1. orthorhombic SrCaZnSbP in Cmc21: r2SCAN+rVV10 Ca NQCC (absolute value) 3.08 MHz, highest-frequency Ca NQR line 0.659 MHz, EFG tensor eigenvalue Vzz for Zn 12.4 ×10²¹ V/m², asymmetry parameter of the electric field gradient at Zn 0.28, Zn NQCC (absolute value) 36.6 MHz, highest-frequency Zn NQR line 10.8 MHz
2. rhombohedral MnPd3Pt3 in R-3: r2SCAN meta-GGA Pd NQCC (absolute value) 22.8 MHz, highest-frequency Pd NQR line 6.58 MHz
3. tetragonal MnPd3Ga2 in P4/mmm: r2SCAN meta-GGA Ga NQCC (absolute value) 4.79 MHz, highest-frequency Ga NQR line 2.40 MHz
4. tetragonal Sc6NiRu in I4/mmm: r2SCAN meta-GGA Ru NQCC (absolute value) 24.4 MHz, highest-frequency Ru NQR line 7.33 MHz
5. rhombohedral ThH2Cl2 in R-3m: r2SCAN+rVV10 H NQCC (absolute value) 0.039 MHz, highest-frequency H NQR line 0.029 MHz, EFG tensor eigenvalue Vzz for Cl -0.132 ×10²¹ V/m², asymmetry parameter of the electric field gradient at Cl 0.00, Cl NQCC (absolute value) 0.260 MHz, highest-frequency Cl NQR line 0.130 MHz
6. RbAg2PSe2S2 in C2: r2SCAN+rVV10 S NQCC (absolute value) 31.0 MHz, highest-frequency S NQR line 16.3 MHz
7. orthorhombic BaPd2Si in Cmcm: r2SCAN meta-GGA Pd NQCC (absolute value) 177 MHz, highest-frequency Pd NQR line 51.4 MHz, EFG tensor eigenvalue Vzz for Si 1.73 ×10²¹ V/m², asymmetry parameter of the electric field gradient at Si 0.30
8. NaBa3MoO6 in C2/c: r2SCAN+U Mo NQCC (absolute value) 3.19 MHz, highest-frequency Mo NQR line 0.952 MHz
9. trigonal CaAgZn2Al2 in P-3m1: r2SCAN meta-GGA Al NQCC (absolute value) 4.53 MHz, highest-frequency Al NQR line 1.36 MHz
10. CaNi2In5 in Immm: r2SCAN meta-GGA Ni NQCC (absolute value) 2.52 MHz, highest-frequency Ni NQR line 1.33 MHz
11. tetragonal Mg2Zr2Zn in I4/mmm: r2SCAN meta-GGA Zr NQCC (absolute value) 9.63 MHz, highest-frequency Zr NQR line 2.89 MHz, EFG tensor eigenvalue Vzz for Zn -3.14 ×10²¹ V/m², asymmetry parameter of the electric field gradient at Zn 0.00, Zn NQCC (absolute value) 9.27 MHz, highest-frequency Zn NQR line 2.78 MHz
12. orthorhombic CuS3Br in Pmna: r2SCAN meta-GGA Br NQCC (absolute value) 166 MHz, highest-frequency Br NQR line 83.4 MHz
13. tetragonal Ca2CuZn in P4/mmm: r2SCAN meta-GGA Cu NQCC (absolute value) 4.60 MHz, highest-frequency Cu NQR line 2.30 MHz, EFG tensor eigenvalue Vzz for Zn -0.49 ×10²¹ V/m², asymmetry parameter of the electric field gradient at Zn 0.00, Zn NQCC (absolute value) 1.43 MHz, highest-frequency Zn NQR line 0.430 MHz
14. Rb2NaAcBr6 in P21/c: r2SCAN+rVV10 Na NQCC (absolute value) 0.442 MHz, highest-frequency Na NQR line 0.242 MHz, EFG tensor eigenvalue Vzz for Ac 2.92 ×10²¹ V/m², asymmetry parameter of the electric field gradient at Ac 0.47
15. CaMn3Cl8 in R-3m: r2SCAN+U+rVV10 Mn NQCC (absolute value) 11.3 MHz, highest-frequency Mn NQR line 3.25 MHz
16. hexagonal HfZrCSb in P63mc: r2SCAN meta-GGA Sb NQCC (absolute value) 246 MHz, highest-frequency Sb NQR line 73.7 MHz
17. tetragonal MgIr2Al2 in P4/mbm: r2SCAN meta-GGA Al NQCC (absolute value) 6.25 MHz, highest-frequency Al NQR line 1.72 MHz
18. orthorhombic SrLaRh2O6 in Pmn21: r2SCAN meta-GGA La NQCC (absolute value) 53.8 MHz, highest-frequency La NQR line 11.1 MHz, EFG tensor eigenvalue Vzz for Rh 4.70 ×10²¹ V/m², asymmetry parameter of the electric field gradient at Rh 0.56
19. La2Ni4CuSn3 in P-4m2: r2SCAN meta-GGA Cu NQCC (absolute value) 18.0 MHz, highest-frequency Cu NQR line 8.99 MHz
20. rhombohedral Li6PaO6 in R-3m: r2SCAN meta-GGA O NQCC (absolute value) 1.68 MHz, highest-frequency O NQR line 0.503 MHz
21. monoclinic ordered Sr0.5Ca0.5RuSi2 in Pm: r2SCAN meta-GGA Ca NQCC (absolute value) 0.209 MHz, highest-frequency Ca NQR line 0.043 MHz
22. Y5Zn2Sb in I4/mcm: r2SCAN meta-GGA Sb NQCC (absolute value) 82.5 MHz, highest-frequency Sb NQR line 24.7 MHz
23. orthorhombic CrFe2Zn in Cmm2: r2SCAN meta-GGA Zn NQCC (absolute value) 10.4 MHz, highest-frequency Zn NQR line 3.03 MHz
24. tetragonal ordered Hf0.5Zr0.5Cu in P4/mmm: r2SCAN meta-GGA Zr NQCC (absolute value) 9.09 MHz, highest-frequency Zr NQR line 2.73 MHz, EFG tensor eigenvalue Vzz for Cu -0.78 ×10²¹ V/m², asymmetry parameter of the electric field gradient at Cu 0.00, Cu NQCC (absolute value) 4.15 MHz, highest-frequency Cu NQR line 2.07 MHz
25. monoclinic Zr3Ti2TaN6 in C2/m: r2SCAN meta-GGA Ta NQCC (absolute value) 121 MHz, highest-frequency Ta NQR line 25.4 MHz
26. Rb2TiBr5Cl in I4mm: r2SCAN+rVV10 Ti NQCC (absolute value) 7.48 MHz, highest-frequency Ti NQR line 1.60 MHz, EFG tensor eigenvalue Vzz for Cl 7.00 ×10²¹ V/m², asymmetry parameter of the electric field gradient at Cl 0.00, Cl NQCC (absolute value) 13.8 MHz, highest-frequency Cl NQR line 6.91 MHz
27. trigonal Ga2CrTe4 in P-3m1: r2SCAN+rVV10 Cr NQCC (absolute value) 1.23 MHz, highest-frequency Cr NQR line 0.617 MHz
28. triclinic CuTa2O6 in P-1: r2SCAN+U Ta NQCC (absolute value) 1704 MHz, highest-frequency Ta NQR line 340 MHz
29. tetragonal BaPdSn2Ge in I4mm: r2SCAN meta-GGA Ge NQCC (absolute value) 29.1 MHz, highest-frequency Ge NQR line 4.84 MHz
30. orthorhombic Mg2PdAu5 in Pbam: r2SCAN meta-GGA Pd NQCC (absolute value) 69.4 MHz, highest-frequency Pd NQR line 20.8 MHz
31. orthorhombic Nb2Zn2Al in Cmmm: r2SCAN meta-GGA Zn NQCC (absolute value) 13.2 MHz, highest-frequency Zn NQR line 3.82 MHz, EFG tensor eigenvalue Vzz for Al -2.33 ×10²¹ V/m², asymmetry parameter of the electric field gradient at Al 0.34, Al NQCC (absolute value) 8.25 MHz, highest-frequency Al NQR line 2.42 MHz
32. trigonal BaScIO6 in P312: r2SCAN meta-GGA Sc NQCC (absolute value) 16.3 MHz, highest-frequency Sc NQR line 3.50 MHz, EFG tensor eigenvalue Vzz for I 0.39 ×10²¹ V/m², asymmetry parameter of the electric field gradient at I 0.00, I NQCC (absolute value) 6.47 MHz, highest-frequency I NQR line 1.94 MHz